Computed values

* trigonal Cr1 K1 Na1 O4 (space group P3m1): r2SCAN shifted to the HSE06 gap refractive index at 589 nm (across c) 1.90, refractive index at 589 nm (along c) 1.94